HSE06 predicts that a Pd atom occupying a Pt lattice site (Pd_Pt) in CaPtGa6 in P4/mmm (1 of 4 replaced) has an electronic DOS in a window of about ±0.4 eV centered on the Fermi energy of 0.247 states/eV per atom.